First-principles data

Task: estimate the DFT-HSE06 result for hexagonal Ni6Ge2Si (P-62m).
Answer: calculated energy band gap 0.00 eV

Q: What does DFT-PBEsol give for rhombohedral CsErS2 (R-3m)?
A: The maximum local spin moment is 2.782 Bohr magnetons.

Task: estimate the AM05 result for rhombohedral Al7As4Sb3 (R3m).
Answer: hole effective mass m_h* harmonically averaged over directions 0.261 mₑ

Q: What does DFT-HSE06 give for AgBS2 (P21)?
A: The calculated energy band gap is 2.14 eV.